[HSE] hafnon (HfSiO4), substitutional tantalum on the hafnium site (TaHf): closest tantalum–oxygen distance, charge state +1 = 2.04 Å, displacement of Ta from the lattice site in charge state +1 = 0.00 Å, closest tantalum–oxygen distance, charge state 0 = 2.12 Å, displacement of Ta from the lattice site in charge state 0 = 0.00 Å, closest tantalum–oxygen distance, charge state -1 = 2.11 Å, displacement of Ta from the lattice site in charge state -1 = 0.18 Å
[r2SCAN with a full core hole] amorphous In-Ga-Zn-O (In:Ga:Zn = 1:3:6), O atom (neighbours Zn at 1.97 Å (which has 4 O), Zn at 2.00 Å (4 O), In at 2.03 Å (5 O); 2.81 Å from the defect) at an O vacancy (charge 0; the missing O was bonded to 1 In, 2 Ga and 1 Zn; nearest metals Ga at 1.6 Å, Ga at 1.7 Å, Zn at 1.8 Å, In at 2.8 Å and Ga at 3.2 Å) (remark: such values missed their lab check; a learned potential made the glass): O K-edge XAS onset shift vs. the same atom in the defect-free structure = -0.40 eV, O K-edge absorption centroid shift relative to the same atom without the defect = -0.24 eV
[transition-state theory with Eckart tunneling on PBE0-D3(BJ)//ωB97X-D3(BJ)] the gas-phase protolysis WH2Cp2 + HI → WHCp2I + H2 (remark: the same calculation in ωB97M-V missed its lab check on rates): common logarithm of the high-pressure limiting rate coefficient in cm³ molecule⁻¹ s⁻¹ at 100 °C = -24.4, common logarithm of the high-pressure limiting rate coefficient in cm³ molecule⁻¹ s⁻¹ at 200 °C = -22.0, common logarithm of the high-pressure limiting rate coefficient in cm³ molecule⁻¹ s⁻¹ at 300 °C = -20.3, common logarithm of the high-pressure limiting rate coefficient in cm³ molecule⁻¹ s⁻¹ at 400 °C = -19.2
[r²SCAN] polar orthorhombic (Pca21) ZrO2 with Ce on 12.5% of the cation sites, with the dopants filling adjacent cation planes in turn, normal to the polar phase's b axis, stress-free, Zr28Ce4O64 cell, uniform polarization reversal through the tetragonal structure (remark: the same calculation in r2SCAN+rVV10 missed its lab check; real films switch at far lower fields): forward intrinsic coercive field (maximum-slope estimate from the switching path) = 6.6 MV/cm, Ec (intrinsic, max. path slope, backward) = 6.7 MV/cm
[PBE0-D3(BJ)/SMD//B3LYP-D4] H3PO4-assisted Si(NHSiH3)(OH)2-NHSiH3 + H2O reaction (aqueous Si–N cleavage, silicon nitride cluster model), 3 further explicit waters, etchant at 1 mol/L, associative path (remark: this method missed its lab check; the change with temperature is unreliable; ωB97M-V's Si-N barriers are far below those from measured etch rates): log10(k_Eyring/s⁻¹) per bond at 80 °C with 1 mol/L etchant = 3.6, log10(k_Eyring/s⁻¹) per bond at 160 °C with 1 mol/L etchant = 3.2
[GGA-PBEsol] Ta lattice diffusion in face-centred cubic Cu (remark: the same calculation in r2SCAN missed its lab check): energy difference between substitutional Ta and the most stable state of Ta there = 0.00 eV, relative energy of the substitutional Ta–vacancy pair on Cu sites, referenced to the most stable Ta state there = 1.22 eV
[LAK on r2SCAN geometries] amorphous InZnO_x (In/Zn = 1/3), Zn atom (bonded to 4 O and 1 H; to 4 O without the defect; 1.74 Å from the defect) at interstitial H (charge -1; as H on metal; nearest metals Zn at 1.7 Å, Zn at 1.7 Å, Zn at 2.9 Å, In at 2.9 Å and Zn at 3.1 Å) (remark: such values missed their lab check; a learned potential made the glass; usually not the lowest form at this charge): ⁶⁷Zn C_Q = 24.9 MHz
[HSE06+D3(BJ)] O vacancy with added H near the interface of amorphous HfO2 on monolayer WSe2, 2.0 Å into the amorphous HfO2 from interface 1 (remark: one site in one model; the defect moves or rebonds away from this site; includes a wider rearrangement of the stack; a lower structure may be missing; not checked against measurements): binding energy (positive if bound) relative to interstitial H 5.3 Å into the amorphous HfO2 (Fermi level at the CBM of monolayer WSe2) = 1.74 eV